r2SCAN run on Sr₃Mg₂Al₄(0 1 0) surface (C2/m, monoclinic), 7.2 Å thick finished: E_vac − EF = 2.80 eV